bixbyite In2O3 (#206), complex formed by a substitutional Zn impurity at the In site and a substitutional Si impurity at the In site, charge +1, spin 1/2, on the In site with 6 O at a mean 2.19 Å and the In site with 6 O at a mean 2.19 Å, about C1 symmetry, nucleus: In with 6 O at 2.10 to 2.29 Å, 2.2 Å from the atom with the most spin / PBEsol on HSE06 geometries (remark: a lower, rearranged state exists; the isotropic part lacks core polarization) / ¹¹⁵In isotropic hyperfine constant -69.2 MHz / axial component of the ¹¹⁵In hyperfine tensor, (A∥ − a_iso)/2 0.88 MHz
baddeleyite-type HfO2, complex formed by interstitial F and a substitutional Nb impurity at the Hf site, minimum-energy configuration at every charge state / r2SCAN (remark: the supercell may bias an open shell's anisotropy; not checked against measurements) / min eig(P_ij), elastic dipole tensor, q = +1, E_F − E_VBM = 0 (positive for expansion) -8.1 eV / second-largest principal value of the elastic dipole tensor P_ij at q = +1 with the Fermi level at the valence band edge (positive sign for expansion) -3.2 eV / maximum principal elastic dipole, charge +1, E_F − E_VBM = 0 (positive for expansion) 3.0 eV
RuSi (#221), substitutional Na impurity at the Si site / r2SCAN / Bader charge on Na 0.75 e / Na magnetic moment 0 Bohr magnetons / Ω_rel 1.6 Å^3 / minimum Na-Ru distance 2.63 Å / minimum Na-Si distance 2.87 Å
amorphous In-Ga-Zn oxide (In:Ga:Zn = 2:3:1), In atom (neighbours O at 2.10, 2.10, 2.13 and 2.17 Å; nearest metal In at 3.25 Å; 2.25 Å from the defect) with the most spin in its sphere at an O vacancy holding one H (charge 0; as H on metal; the missing O was bonded to 2 In and 2 Ga; nearest metals Ga at 2.0 Å, In at 2.1 Å, Ga at 2.2 Å, In at 2.2 Å and Zn at 3.4 Å) / HSE06 on r2SCAN geometries (remark: a learned potential made the glass; it may ionize in a larger cell; this form is never the stable one in HSE06) / s contribution to the local spin moment in the PAW sphere 0.142 electrons / α minus β p-electron population in the atom's PAW sphere 0.069 electrons / d component of the site-projected spin magnetisation (PAW sphere) 0.008 electrons
an N vacancy near the interface of Si4O5N2 on Si(001), 1.7 Å into the amorphous Si4O5N2 from interface 1, at a site bonded to 3 Si / HSE06 (remark: one site in one model; the carrier is trapped on other atoms nearby; its rebonding leaves an atom further out short of a bond; not converged with the cell's size; this method missed its lab check; includes rebonding) / energy level above the valence band of silicon for a vertical change of charge state from 0 to -1 1.27 eV / E(q = -1, geometry of q = 0) − E(q = -1, relaxed geometry) 0.42 eV / mass-weighted displacement ΔQ between charge states 0 and -1 17.6 amu^½ Å
reaction Ni(EtCp)* → Ni(cyclo[C(CHCH3)CHCHCHCH])* + H* on Ni/Si-terminated NiSi(010) (axes b < a < c) / RPBE//rev-vdW-DF2 (remark: this method puts whole depositions too far uphill; a bond is so stretched that an adsorbate may be little more than its pieces) / reaction energy relative to isolated adsorbed species, without coadsorbate interactions -0.08 eV
rhombohedral LaAlO3 (#167), substitutional Pt impurity at the La site / r2SCAN with HSE06 band edges (remark: spin-orbit coupling matters here, and is left out; less sure for a partly filled d or f shell; r2SCAN misplaces the host's 4f levels; the host's gap may be too narrow) / ε(3+/1+) − E_v 0.71 eV / E_c − ε(3+/1+) 4.61 eV / ε(1+/0) − E_v 1.47 eV / E_c − ε(1+/0) 3.85 eV / ε(0/1-) − E_v 2.62 eV / E_c − ε(0/1-) 2.70 eV
rutile TiO2 codoped with 3 Ta_Ti and 1 Li_Ti per 16 f.u., most stable ordering identified (Cm), optimized at zero stress, undistorted rutile axes labeled so that a ≤ b / PBEsol (remark: not checked against measurements; the rutile cell can't hold a distortion that may lower it) / a-axis length 4.635 Å / b-axis length 4.635 Å / unit-cell edge length c 2.963 Å / V/Z 31.83 Å^3
CH2CN* → CH2* + CN* on Hf/N-terminated HfN(100) / optB88-vdW//rev-vdW-DF2 (remark: the same calculation in rev-vdW-DF2 missed its lab check) / reaction barrier measured from the adsorbed reactant 1.50 eV
the second transition state in the aqueous cleavage of the Al-O bond of AlCl2(H2O)-OAl(OH)2(H2O) (a cluster model of Al2O3) by F⁻, 3 further explicit waters, etchant at 1 mol/L, a path on which the metal first binds the new group; at this point: Al-O breaks / ωB97M-V/SMD//B3LYP-D4 / Al–O(leaving group) Wiberg bond index 0.11 / intrinsic atomic orbital partial charge on the central aluminum atom 1.26 e / intrinsic atomic orbital (IAO) charge of the departing oxygen -0.90 e
Nb4N3 (#139), vacancy-assisted K migration, substituting for Nb, as a complex with a vacant Nb site / r2SCAN (remark: not checked against measurements; activation energies built on it missed their lab check) / in-plane migration barrier, (001) plane 3.62 eV / upper bound on the barrier to 3D long-range migration, E_m 4.61 eV / energy of the highest solute–vacancy exchange transition state above the lowest-energy solute–vacancy pair 2.69 eV
ZB AlN containing 4.17% boron and 4.17% gadolinium (cation basis), σ = 0, single SQS configuration, Al44B2Gd2N48 / r2SCAN+rVV10 (remark: not checked against measurements) / cell length a 4.376 Å
amorphous phase of In-Ga-Zn-O with 3:2:1 cation stoichiometry, Ga atom (bonded to 4 O; 3.76 Å from the defect) at interstitial H (charge -1; as H on metal; nearest metals Zn at 1.7 Å, In at 1.8 Å, In at 2.6 Å, In at 3.3 Å and Ga at 3.7 Å) / r2SCAN (remark: not checked against measurements; a learned potential made the glass; usually not the lowest form at this charge; without the cell's charged background, about 0.2 eV higher per unit of positive charge; with the core hole its sign may differ) / Ga 1s binding energy shift in the initial-state approximation, relative to the Ga mean in the pristine film 0.36 eV / initial-state gallium 1s core-electron binding energy minus that of the same atom without the defect 0.08 eV
amorphous indium zinc oxide with an atomic In:Zn ratio of 1:5, 12 non-hydroxyl O atoms (those within 4 Å of the defect) at interstitial H (charge -1; as a hydroxyl; nearest metals Zn at 2.4 Å, Zn at 2.4 Å, In at 2.6 Å, Zn at 2.7 Å and In at 2.9 Å) / r2SCAN (remark: not checked against measurements; a learned potential made the glass; it may ionize in a larger cell; metals trap two of the electrons, and in HSE06 such forms are almost never as stable as charge +1; without the cell's charged background, about 0.2 eV higher per unit of positive charge) / initial-state contribution to the mean oxygen 1s binding-energy shift from the same atoms in the absence of the defect 0.00 eV
monoclinic ZrO2 (#14), complex formed by an O vacancy and a substitutional F impurity at the O site, most stable configuration on the diffusion path / HSE06 (remark: a rival form or path lies close; not checked against measurements) / min eig(P_ij), elastic dipole tensor, q = +1, E_F − E_VBM = 0 (positive for expansion) -3.1 eV / second-largest principal value of the elastic dipole tensor P_ij at q = +1 with the Fermi level at the valence band edge (positive sign for expansion) 0.3 eV / maximum principal elastic dipole, charge +1, E_F − E_VBM = 0 (positive for expansion) 2.0 eV
C (#227), complex formed by a S substitutional and a S substitutional, charge 0, C2h but nearly D3d symmetry, local vibrational mode: the only one / r2SCAN / isotope shift of the harmonic wavenumber (³⁴S in place of ³²S at both of the defect's S) -10.4 cm-1